monoclinic ZnSiO3 (C2/m, No. 12), +2% strain applied along the [010] axis by PBE (remark: without LO-TO splitting) -> highest zone-center phonon frequency 878 cm-1
Ba2SnPbO6 (P4/mmm) by MACE-MPA-0 (machine-learned potential) (remark: without LO-TO splitting) -> highest zone-center phonon frequency 608 cm-1
CsCl-type MgAg by r²SCAN+D4 (remark: without LO-TO splitting) -> highest zone-center phonon frequency 212 cm-1
GeBiSb3Te7 (P3m1) by LDA (remark: without LO-TO splitting) -> highest zone-center phonon frequency 170 cm-1